DFT results

crystal	space group	theory	calculated smallest direct gap [eV]
monoclinic SnSSe	P21/m	rVV10	0.725